r2SCAN gives aluminum nitride in P6422, no. 181 a formation enthalpy of -1.2 eV/atom. In the lab, AlN (P63mc) shows a formation enthalpy of -76.1 kcal/mol (298 K, dissociation pressure).
r2SCAN+U predicts that epsilon-titanium monoxide has a formation enthalpy of -2.6 eV/atom. Experiment gives TiO (α) a formation enthalpy of -124.1 kcal/mol.
r2SCAN+rVV10 gives PdRb6Ge4Cl24 in C2/m, no. 12 a bulk modulus K of 11 GPa.
r2SCAN gives a (112) slab of NiCoSi4 in P4/mmm, no. 123 (no spin) a surface energy of 1.8 J m⁻².